Computed values

- NaNiPS4 (I4/mcm, #140): DFT (r2SCAN) mean electron mass 0.92 m_e